First-principles data

Calculations on orthorhombic Ba2Ga3Ge in Pmm2, No. 25 with r2SCAN+rVV10 yield a calculated E_g of 0.0 eV. With HSE06, we obtain for orthorhombic La3AlO6 in Cmc21, No. 36 a calculated E_g of 5.8 eV. Calculations on monoclinic rubidium lanthanum tungstate in C2/m, No. 12 with HSE06 yield a calculated E_g of 5.3 eV. With HSE06, we obtain for trigonal MgCd2O3 in P-3m1, No. 164 a calculated E_g of 2.1 eV.